formula & space group & system & method & result & lab value \\
\hline
cubic GaNi (210) & P2$_1$3, no. 198 & spin-paired calculation & PBEsol & surface energy 1.7 J/m² & - \\
cubic Ru$_2$TiAlSr$_3$KO$_{12}$ & Fd$\bar{3}$m, no. 227 & - & r2SCAN & magnetic moment 0.0 μB per atom & - \\
marcasite-type NiSe2 & Pnnm & - & r2SCAN+rVV10 & density 6.54 g/cm³; cohesive energy 3.78 eV/atom & density 6.73 g/cm³ (marcasite, from X-ray cell) \\
tetragonal Fe$_8$Zn$_3$CaO$_{16}$ & I$\bar{4}$2d, no. 122 & - & r2SCAN+U & density 5.01 g/cm³; energy above competing phases 22 meV/atom & - \\